Calculated properties

Zr5V2C2N5 [P1, #1] was studied in r2SCAN+rVV10, where its near-Fermi-level density of states (DOS, window half-width ≈ 0.4 eV) equals 0.366 states/eV per atom.

Within AM05, SrAg6Zn6 [C2/m, #12] is found to have a near-Fermi-level density of states (DOS, window half-width ≈ 0.4 eV) of 0.320 states/eV per atom.

Within LDA, Hf_Y in Y2ScTe2 [P4/mbm, #127] (1 out of 12) is found to have a near-Fermi-level density of states (DOS, window half-width ≈ 0.4 eV) of 0.977 states/eV per atom.

InPS [P21/m] was studied in PBEsol, where its near-Fermi-level density of states (DOS, window half-width ≈ 0.4 eV) equals 0.132 states/eV per atom.

Within HSE06, Ru substituting for Fe in L12 FePd3 [Pm-3m] (1 in 8) is found to have a near-Fermi-level density of states (DOS, window half-width ≈ 0.4 eV) of 0.378 states/eV per atom, a spin polarization ratio near the Fermi energy of -30.16 % and a largest atomic spin magnetic moment of 3.823 μ_B.

Within HISS, Mn2Co21B6 [Fm-3m, #225] is found to have a near-Fermi-level density of states (DOS, window half-width ≈ 0.4 eV) of 0.203 states/eV per atom, a spin polarization ratio near the Fermi energy of -12.46 % and a largest atomic spin magnetic moment of 4.019 μ_B.

IrCuAl2 [Cmme, #67] was studied in r2SCAN+SOC, where its near-Fermi-level density of states (DOS, window half-width ≈ 0.4 eV) equals 0.088 states/eV per atom.

V_Sn^0 (next to 2 Ca, 2 Mg and 8 Sn) in CaMgSn6 [P4/mmm, #123] (32-atom simulation cell) was studied in r²SCAN, where its near-Fermi-level density of states (DOS, window half-width ≈ 0.4 eV) equals 0.441 states/eV per atom.

Ta8SbS15 [P3m1, #156] was studied in HSE06+D3(BJ), where its near-Fermi-level density of states (DOS, window half-width ≈ 0.4 eV) equals 0.454 states/eV per atom.

Ag_Sn (10-fold site) in Pt2Sn3 [P6_3/mmc, #194] (doped with 16.7% silver) was studied in HSE06, where its near-Fermi-level density of states (DOS, window half-width ≈ 0.4 eV) equals 0.276 states/eV per atom.

Si_C (site 1 of 2) in V3W4C2N5 [P3m1, #156] (doped with 16.7% silicon) was studied in r²SCAN, where its near-Fermi-level density of states (DOS, window half-width ≈ 0.4 eV) equals 0.304 states/eV per atom.

Sc_Ta (4-fold site) in Ta3Si [P1, #1] (1 out of 24) was studied in HSE06, where its near-Fermi-level density of states (DOS, window half-width ≈ 0.4 eV) equals 0.481 states/eV per atom.

CaYNi2As2 [P-3m1, #164] was studied in PBEsol, where its near-Fermi-level density of states (DOS, window half-width ≈ 0.4 eV) equals 0.553 states/eV per atom.

Within HSE06, He_i^0 in Ag3SeF2 [Immm, #71] (30-atom simulation cell) is found to have a near-Fermi-level density of states (DOS, window half-width ≈ 0.4 eV) of 0.164 states/eV per atom.

Within r2SCAN+rVV10, Ni substituting for Ta in D022 TaAl3 [I4/mmm] (1 in 9) is found to have a near-Fermi-level density of states (DOS, window half-width ≈ 0.4 eV) of 0.197 states/eV per atom.

Within r²SCAN, Ti_W in hexagonal WC [P-6m2, #187] (1 out of 18) is found to have a near-Fermi-level density of states (DOS, window half-width ≈ 0.4 eV) of 0.239 states/eV per atom.